Computed values

The reaction Zn-O + HCl → Zn-Cl + H-O of one molecule with one Zn-O bond in amorphous ZnSnO$_{3}$ network (at one 2.1 Å bond picked as typical, with the attacked Zn bonded to 6 O, and the leaving O to 3 Zn and 1 Sn at angles of 89°, 107° and 148° to the bond) was studied in r2SCAN+rVV10 (remark: this method missed its lab check on reaction energies; a learned potential made the glass; other bonds change too; the search is unsure in glasses with a metal; the molecule falls apart with no barrier; the energy may include a settling of the glass), where its reaction free energy ΔG (T = 25 °C, p = 1 bar for each gas) equals 1.44 eV, its reaction free energy ΔG (T = 400 °C, p = 1 bar for each gas) equals 2.09 eV and its reaction free energy ΔG (T = 900 °C, p = 1 bar for each gas) equals 2.95 eV.

Within r2SCAN+rVV10, the reaction Si-O + H2 → Si-H + H-O of one molecule with one Si-O bond in SiO$_{2}$ (amorphous, low density) (at one 1.62 Å bond picked for a low transition state, with the attacked Si bonded to 4 O, and the leaving O to 2 Si at an angle of 129° to the bond) (remark: this method missed its lab check on reaction energies; the glass is a bond-switching model) is found to have a reaction free energy ΔG (T = 25 °C, p = 1 bar for each gas) of 1.94 eV, a reaction free energy ΔG (T = 400 °C, p = 1 bar for each gas) of 2.41 eV and a reaction free energy ΔG (T = 900 °C, p = 1 bar for each gas) of 3.03 eV.